Computed values

According to revPBE, WMoC [I41md] has a density of states within about 0.2 eV of the Fermi level of 0.400 states/eV per atom.
At the PBEsol level, SiSn [R-3m, #166] shows a density of states within about 0.2 eV of the Fermi level of 0.252 states/eV per atom, a mean Fermi velocity of 4.487 10⁵ m/s, a shear modulus (Hill average) of 20.48 GPa, a Young's modulus (Hill average) of 54.47 GPa, an elastic constant C11 of 70.56 GPa and an elastic constant C12 of 37.85 GPa.
According to PBEsol, NaCl-type tin arsenide has a density of states within about 0.2 eV of the Fermi level of 0.318 states/eV per atom and a mean Fermi velocity of 14.88 10⁵ m/s.
According to PBEsol, CsCl-type RuGa has a density of states within about 0.2 eV of the Fermi level of 0.869 states/eV per atom, a mean Fermi velocity of 4.931 10⁵ m/s, a shear modulus (Hill average) of 103.0 GPa, a Young's modulus (Hill average) of 268.6 GPa, an elastic constant C11 of 331.3 GPa and an elastic constant C12 of 176.3 GPa.
According to revPBE, B11 TiAg [P4/nmm] (-1.5% biaxial strain in the (001) plane) has a density of states within about 0.2 eV of the Fermi level of 0.535 states/eV per atom and a mean in-plane stress, positive in tension of -1.803 GPa.
According to PBE, antiperovskite Ti₃AlC ((001)-plane biaxial strain: -2.25%, cell clamped out of plane) has a density of states within about 0.2 eV of the Fermi level of 0.582 states/eV per atom.
According to AM05, AgCuIn₃ [P3m1, #156] has a density of states within about 0.2 eV of the Fermi level of 0.359 states/eV per atom.
According to r2SCAN, rock-salt YSe [Fm-3m] (-2% biaxial strain in the (001) plane) has a density of states within about 0.2 eV of the Fermi level of 0.462 states/eV per atom, a mean Fermi velocity of 8.851 10⁵ m/s, a Drude plasma energy (mean over directions) of 6.681 eV, a Drude plasma energy (in the basal plane) of 6.742 eV, a Drude plasma energy (along c) of 6.557 eV and a resistivity times mean free path, ρλ (mean over directions) of 10.44 10⁻¹⁶ Ω m².